Calculated properties

* fluorine-terminated m-ZrO2(-111) with a F surface density of 18.0 nm⁻², reaction Zr(NH2)2* + F* + NH3(g) → Zr(NH2)3* + HF(g) at a top Zr atom (originally bonded to 6 F; already out on the surface, 6.4 Å from its lattice site), reconstructed surface, 1.33 nm² cell: HSE06-D3(BJ)//r²SCAN+rVV10 (remark: not checked against measurements; a state may be metastable; includes a rearrangement of the surface; the surface has many rebuilt forms, and lower ones may exist; the surface is metastable, as it has a lower form) reaction energy of the ligand's uptake 0.17 eV